Computed values

DFT (r2SCAN) predicts that Na2ReO3 (P63/mcm) has a r.m.s. amplitude of thermal vibration of Na along the c-axis at T = 298 K of 0.106 Å, a square root of the mean-square displacement (MSD) of Na along an axis normal to c at 298 K of 0.110 Å, a r.m.s. amplitude of thermal vibration of Re along the c-axis at T = 298 K of 0.069 Å, a square root of the mean-square displacement (MSD) of Re along an axis normal to c at 298 K of 0.074 Å, a r.m.s. amplitude of thermal vibration of O along the c-axis at T = 298 K of 0.104 Å and a square root of the mean-square displacement (MSD) of O along an axis normal to c at 298 K of 0.095 Å.